DFT results

formula  symmetry  functional  result
ScMgAuSn  Pmmm  r2SCAN  electrons per atom (filled shells, Sn 5p) 3.5; band centre from the Fermi level (filled shells, Sn 5p) -2.95 eV
C28H24N2O4S2  P-1  r2SCAN+rVV10  energy above hull 235 meV/atom; cohesive energy 5.08 eV/atom; density 1.45 g/cm³
Sc2CoPtC  P4/mmm  r2SCAN  bulk modulus 148 GPa
RbYbI3  Pnma  r2SCAN shifted to the HSE06 gap+SOC  refractive index at long wavelengths 1.87; electronic permittivity 3.51; refractive index at 589 nm 1.94; birefringence at long wavelengths 0.052; birefringence at 589 nm 0.107; onset of direct absorption at 1 per μm 2.61 eV